HSE06 hybrid DFT gives a Teᵢ center in BiSb₃Te₆ (space group Cm, no. 8) (remark: further charges may be stable) a transition level above valence band (+4/+2) of 0.05 eV, a transition level below conduction band (+4/+2) of 0.46 eV, a transition level above valence band (+2/+1) of 0.10 eV, a transition level below conduction band (+2/+1) of 0.42 eV, a transition level above valence band (+1/0) of 0.26 eV and a transition level below conduction band (+1/0) of 0.26 eV.
HSE06 hybrid DFT gives a F_Se center in AgBiP₂Se₆ (space group R3̄, no. 148) (18f lattice site located at 0.0, 0.37, 0.63) a transition level above valence band (+1/-1) of 0.99 eV and a transition level below conduction band (+1/-1) of 1.05 eV.
HSE06 hybrid DFT predicts that a V_Ca center in Ba₂CaTeO₆ (space group Fm3̄m, no. 225) has a transition level above valence band (+2/+1) of 0.59 eV.
r2SCAN with HSE06 band edges gives a W_Te center in BaW₂TeO₉ (space group P2₁, no. 4) a transition level above valence band (+2/+1) of 3.41 eV, a transition level below conduction band (+2/+1) of 1.20 eV, a transition level above valence band (+1/0) of 3.70 eV, a transition level below conduction band (+1/0) of 0.91 eV, a transition level above valence band (0/-1) of 3.95 eV and a transition level below conduction band (0/-1) of 0.66 eV.
HSE06 hybrid DFT predicts that Zr on Lu's site in TlLuTe2 (space group R-3m) has a transition level above valence band (+1/0) of 0.23 eV, a transition level below conduction band (+1/0) of 0.73 eV, a transition level above valence band (0/-1) of 0.74 eV and a transition level below conduction band (0/-1) of 0.22 eV.
r2SCAN with HSE06 band edges predicts that a Pt_Zr center in monoclinic ZrO₂ has a transition level above valence band (+2/+1) of 0.41 eV, a transition level below conduction band (+2/+1) of 4.80 eV, a transition level above valence band (+1/0) of 1.07 eV and a transition level below conduction band (+1/0) of 4.14 eV.
r2SCAN with HSE06 band edges predicts that a W_Nb center in corundum-type Mg₄Nb₂O₉ has a transition level above valence band (+1/0) of 4.30 eV, a transition level below conduction band (+1/0) of 0.97 eV, a transition level above valence band (0/-1) of 4.64 eV and a transition level below conduction band (0/-1) of 0.63 eV.
r2SCAN meta-GGA gives Si on O's site in amorphous Si4O5N2 (mean over sites) (remark: the same calculation in HSE06 failed its lab check in oxides; a learned potential made the glass) a transition level above valence band (+2/+1) of 0.57 eV, a transition level above valence band (+1/0) of 1.13 eV, a transition level above valence band (0/-1) of 2.98 eV, a transition level above valence band (-1/-2) of 3.93 eV, a transition level above valence band (+2/0) of 0.85 eV and a transition level above valence band (0/-2) of 3.46 eV.
PBE0 gives F on O's site next to Mg on Al's site in rhombohedral LaAlO3 (space group R-3c) (remark: a level of F_O–Mg_Al may be missing) a transition level above valence band (+2/+1) of 0.46 eV and a transition level above valence band (+1/0) of 0.58 eV.
HSE06 hybrid DFT gives a Pb_Te center in rock-salt PbTe a transition level above valence band (-1/-2) of 0.53 eV and a transition level below conduction band (-1/-2) of 0.62 eV.
r2SCAN with HSE06 band edges predicts that a Nᵢ center in Y₂ScN₃ (space group P3̄m1, no. 164) has a transition level above valence band (+2/+1) of 0.44 eV.
r2SCAN+rVV10 with HSE06 band edges predicts that a C_F center in Sc₂CF₂ (space group P3̄m1, no. 164) (remark: further charges may be stable) has a transition level above valence band (+2/+1) of 0.80 eV.